Simulation summary

H at an interstitial site in amorphous InGaZnO4 formed by cooling at 270 K/ps, charge state q = +1, hydroxyl with r(O–Zn) = 2.02 Å, r(O–In) = 2.17, 2.41 Å and r(H···O) = 1.84 Å to the next O by r2SCAN meta-GGA (remark: a learned potential made the glass; this method's wavenumbers just missed their lab check) -> harmonic ν(O-H) 3340 cm⁻¹, bond length d(O-H) 0.985 angstrom, Bader charge of H 0.60 e